Ca2 Fe1 O6 Ta1 (space group P21/m, #11) by HSE06 => calculated Eg^dir 3.51 eV, calculated E_gap with SO coupling 3.43 eV